Computed values

Within PBE0-D3(BJ)/SMD//B3LYP-D4, the aqueous cleavage of the Si-O bond of Si-OH at a corner of the cube Si8O12, whose other corners bear H (a cluster model of SiO2) by HF2⁻ (3 additional explicit H₂O, etchant at 1 mol L⁻¹, associative reaction path) (remark: this method missed its lab check) is found to have a G_rel of the reactant complex (RC) at 25 °C, with the infinitely separated reactants set to zero of 16.7 kJ mol⁻¹, a ΔG of the adduct intermediate with respect to the separate reactants at 25 °C of 21.1 kJ mol⁻¹, a G_rel(TS2) at 25 °C (Si–O bond rupture, isolated reactants = 0) of 63.7 kJ mol⁻¹ and a Gibbs free energy of the product complex relative to the separated reactants at 25 °C of -9.5 kJ mol⁻¹.
the aqueous cleavage of the Si-N bond of SiF2-NH in the ring SiF2NH(SiH2NH)2 (a cluster model of silicon nitride) by HF with H3O⁺ (extra explicit H2O: 3, etchant: 1 mol/L, preassociated, mechanism: associative) was studied in r2SCAN-D4/SMD//B3LYP-D4 (remark: this method missed its lab check), where its G_rel of the reactant complex (RC) at 25 °C, with the infinitely separated reactants set to zero equals 28.1 kJ mol⁻¹, its ΔG of the first intermediate (adduct) vs. separated reactants at 25 °C equals 10.1 kJ mol⁻¹, its ΔG(TS2, 2 H transfers) vs. separated reactants at 25 °C equals 20.0 kJ mol⁻¹, its ΔG(separated reactants → adduct Int2) at 25 °C equals -15.2 kJ mol⁻¹, its ΔG(TS3, Si–N cleavage) vs. separated reactants at 25 °C equals -6.1 kJ mol⁻¹ and its Gibbs free energy of the product complex relative to the separated reactants at 25 °C equals -83.2 kJ mol⁻¹.
Within LC-ωPBE-D3(BJ)/SMD//B3LYP-D4, Si–N bond cleavage by aqueous OH⁻ in the silicon nitride cluster model Si(NH2)2F-NH2 (3 additional explicit H₂O, etchant at 1 mol L⁻¹, associative reaction path) (remark: this method missed its lab check) is found to have a G_rel of the reactant complex (RC) at 25 °C, with the infinitely separated reactants set to zero of 34.4 kJ mol⁻¹, an activation free energy ΔG‡ from the isolated reactants to TS1 at 25 °C (H transfer with formation of the Si-O bond) of 70.9 kJ mol⁻¹, a ΔG of the first intermediate (adduct) vs. separated reactants at 25 °C of 8.6 kJ mol⁻¹, a Gibbs free energy of the second transition state (H transfer) relative to the separated reactants at 25 °C of 9.7 kJ mol⁻¹, a ΔG(separated reactants → adduct Int2) at 25 °C of -0.1 kJ mol⁻¹ and a G(INT3, adduct) − G(separated reactants) at 25 °C of -1.6 kJ mol⁻¹.
Within ωB97M-V/SMD//B3LYP-D4, Si–N bond cleavage by aqueous H2F3⁻ in the silicon nitride cluster model Si(OH)3-NH2 (3 additional explicit H₂O, etchant at 1 mol L⁻¹, associative reaction path) (remark: this method missed its lab check) is found to have a G_rel of the reactant complex (RC) at 25 °C, with the infinitely separated reactants set to zero of -4.7 kJ mol⁻¹, an activation free energy ΔG‡ from the isolated reactants to TS1 at 25 °C (H transfer with formation of the Si-F bond) of 15.8 kJ mol⁻¹, a ΔG of the adduct intermediate with respect to the separate reactants at 25 °C of -46.2 kJ mol⁻¹, a G_rel(TS2) at 25 °C (Si–N bond rupture, isolated reactants = 0) of -33.3 kJ mol⁻¹ and a Gibbs free energy of the product complex relative to the separated reactants at 25 °C of -75.7 kJ mol⁻¹.
Within r2SCAN-D4/SMD//B3LYP-D4, the splitting of the silicon–hydrogen bond of SiH(SiH3)2–H (a cluster mimicking silicon) by the F⁻ anion in water (no further explicit waters, etchant at 1 mol/L) (remark: this method missed its lab check; with so few waters the separated reactants lie too high, so the etchant seems too reactive) is found to have a G_rel of the reactant complex (RC) at 25 °C, with the infinitely separated reactants set to zero of 14.9 kJ mol⁻¹ and a Gibbs free energy of the product complex relative to the separated reactants at 25 °C of 59.9 kJ mol⁻¹.
the silicon nitride wet-etch step in which aqueous HF with acetic acid breaks the Si-N bond of the model cluster Si(OH)3-NH2 (extra explicit H2O: 3, etchant: 1 mol/L, preassociated, mechanism: associative) was studied in LC-ωPBE-D3(BJ)/SMD//B3LYP-D4 (remark: this method missed its lab check), where its G_rel of the reactant complex (RC) at 25 °C, with the infinitely separated reactants set to zero equals -13.0 kJ mol⁻¹, its Gibbs free energy of the first transition state (Si-F bond formation) relative to the separated reactants at 25 °C equals 1.7 kJ mol⁻¹, its ΔG of the adduct intermediate with respect to the separate reactants at 25 °C equals -44.9 kJ mol⁻¹, its G_rel(TS2) at 25 °C (Si–N bond rupture, isolated reactants = 0) equals -25.4 kJ mol⁻¹ and its Gibbs free energy of the product complex relative to the separated reactants at 25 °C equals -75.0 kJ mol⁻¹.
Within r2SCAN-D4/SMD//B3LYP-D4, the aqueous cleavage of the Si-Si bond of Si(SiH3)(NH2)(OH)-SiH3 (a cluster model of silicon with nitrogen) by water (3 further explicit waters, in pure water, associative path) (remark: this method missed its lab check) is found to have a G_rel of the reactant complex (RC) at 25 °C, with the infinitely separated reactants set to zero of 7.3 kJ mol⁻¹, a free energy of TS1 with respect to the isolated reactants at 25 °C (Si–O formation with 2 H transfers) of 56.8 kJ mol⁻¹, a ΔG of the adduct intermediate with respect to the separate reactants at 25 °C of -0.6 kJ mol⁻¹, a ΔG(TS2) vs. separated reactants (Si-Si breaks, H transfer, 25 °C) of 44.9 kJ mol⁻¹ and a Gibbs free energy of the product complex relative to the separated reactants at 25 °C of -106.4 kJ mol⁻¹.
Si-H bond cleavage in Si(SiH3)(OH)2-H (Si cluster model) by aqueous HF (3 additional explicit H₂O, etchant at 1 mol L⁻¹, associative reaction path) was studied in ωB97M-V/SMD//B3LYP-D4 (remark: this method missed its lab check), where its G_rel of the reactant complex (RC) at 25 °C, with the infinitely separated reactants set to zero equals 16.4 kJ mol⁻¹, its activation free energy ΔG‡ from the isolated reactants to TS1 at 25 °C (H transfer with formation of the Si-F bond) equals 51.1 kJ mol⁻¹, its ΔG of the adduct intermediate with respect to the separate reactants at 25 °C equals 43.9 kJ mol⁻¹, its ΔG(separated reactants → TS2) for Si–H bond cleavage with transfer of H at 25 °C equals 64.4 kJ mol⁻¹ and its Gibbs free energy of the product complex relative to the separated reactants at 25 °C equals -93.6 kJ mol⁻¹.
the aqueous cleavage of the Si-C bond of Si(OH)F2-CH3 (a cluster model of a low-k organosilicate) by OH⁻ (3 further explicit waters, etchant at 1 mol/L, associative path) was studied in LC-ωPBE-D3(BJ)/SMD//B3LYP-D4 (remark: this method missed its lab check), where its G_rel of the reactant complex (RC) at 25 °C, with the infinitely separated reactants set to zero equals -16.7 kJ mol⁻¹, its free energy of TS1 with respect to the isolated reactants at 25 °C (Si–O formation with 2 H transfers) equals 43.3 kJ mol⁻¹, its ΔG of the adduct intermediate with respect to the separate reactants at 25 °C equals -22.3 kJ mol⁻¹, its Gibbs energy at 25 °C of the second activated complex (Si–C bond scission and 2 hydrogen transfers) taking the separated reactants as zero equals 135.0 kJ mol⁻¹ and its Gibbs free energy of the product complex relative to the separated reactants at 25 °C equals -126.5 kJ mol⁻¹.
silicon–nitrogen bond rupture by H2O in a cluster model of polysilazane or hydrogen-rich nitride, SiH3-NHSiH3, with assistance from H3PO4(aq) (3 additional explicit H₂O, etchant at 1 mol L⁻¹, associative reaction path) was studied in ωB97M-V/C-PCM//B3LYP-D4 (remark: this method missed its lab check), where its G_rel of the reactant complex (RC) at 25 °C, with the infinitely separated reactants set to zero equals 40.9 kJ mol⁻¹, its Gibbs free energy of the first transition state (Si-O bond formation) relative to the separated reactants at 25 °C equals 56.0 kJ mol⁻¹, its ΔG of the adduct intermediate with respect to the separate reactants at 25 °C equals 38.3 kJ mol⁻¹ and its Gibbs free energy of the product complex relative to the separated reactants at 25 °C equals -13.8 kJ mol⁻¹.
Si–N bond cleavage by aqueous HF2⁻ in the silicon nitride cluster model SiF3-N(SiH3)2 (3 additional explicit H₂O, etchant at 1 mol L⁻¹, associative reaction path) was studied in DLPNO-CCSD(T)/CBS//B3LYP-D4 plus ωB97M-V/SMD solvation (remark: this method missed its lab check), where its G_rel of the reactant complex (RC) at 25 °C, with the infinitely separated reactants set to zero equals 30.2 kJ mol⁻¹, its ΔG of the first intermediate (adduct) vs. separated reactants at 25 °C equals -18.3 kJ mol⁻¹, its relative Gibbs energy of TS2 (Si-F formation and H transfer, 25 °C, separated reactants = 0) equals 14.3 kJ mol⁻¹, its ΔG(separated reactants → adduct Int2) at 25 °C equals 2.3 kJ mol⁻¹, its Gibbs free energy of TS3 (2 H transfers) relative to the separated reactants at 25 °C equals 13.1 kJ mol⁻¹ and its G(INT3, adduct) − G(separated reactants) at 25 °C equals -61.4 kJ mol⁻¹.
the aqueous cleavage of the P-O bond of PO(OH)2-OSi(OH)3 (a cluster model of phosphosilicate glass) by F⁻ (3 further explicit waters, etchant at 1 mol/L, associative path) was studied in ωB97M-V/C-PCM//B3LYP-D4 (remark: this method missed its lab check), where its G_rel of the reactant complex (RC) at 25 °C, with the infinitely separated reactants set to zero equals -42.3 kJ mol⁻¹, its activation free energy ΔG‡ from the isolated reactants to TS1 at 25 °C (H transfer with formation of the P-F bond) equals 68.1 kJ mol⁻¹, its ΔG of the adduct intermediate with respect to the separate reactants at 25 °C equals 54.8 kJ mol⁻¹, its free-energy change from the separated reactants to the second transition state (P–O bond scission accompanied by hydrogen transfer) at 25 °C equals 67.7 kJ mol⁻¹ and its Gibbs free energy of the product complex relative to the separated reactants at 25 °C equals -37.1 kJ mol⁻¹.